Computed values

Lu4Ta11ReO36 (space group P1, #1); r2SCANh; calculated band-gap energy (incl. SOC): 1.51 eV; ρ: 9.14 g/cm³; signed distance to the hull of all other phases (positive above): 19 meV/atom
Be3NbN3 (space group P-6m2, #187), V_N^{0}, N-rich; r²SCAN; formation energy: 4.2 eV